Calculated properties

Measurements on unstrained CaF2 (Fm-3m) find a band gap of 11.8 eV. With HISS, we obtain for CaF2 [Fm-3m] (-2% uniaxial strain along [110]) a computed band gap of 10.63 eV.